Simulation summary

At the DFT-PBEsol level, AuCuMg4 (I422, No. 97) shows an enthalpy of formation of -0.28 eV per atom. At the DFT-HSE06 level, GeIrPtSi (Pmn21, No. 31) shows an enthalpy of formation of -0.74 eV per atom.